Computed values

hexagonal Ru (P6_3/mmc), vacancy-trapped argon, argon with 12 Ru in its first coordination shell
functional: r2SCAN
remark: not checked against measurements; the small cell strains the interstitial, raising its energy
binding energy of interstitial Ar to the vacancy (positive if they attract, without zero-point energy): 8.01 eV
binding energy of interstitial Ar to the vacancy (positive if they attract, with zero-point energy): 8.06 eV

orthorhombic Ni2Si (Pnma), one Ar atom captured by the Si monovacancy, Ar with 10 Ni and 2 Si neighbors
functional: r2SCAN+rVV10 on rescaled r2SCAN geometries
remark: not checked against measurements; the whole cell distorts with the interstitial, so it may depend much on the cell's size; the small cell strains the interstitial, raising its energy
binding energy of interstitial Ar to the vacancy (positive if they attract, without zero-point energy): 5.11 eV
binding energy of interstitial Ar to the vacancy (positive if they attract, with zero-point energy from r2SCAN): 5.12 eV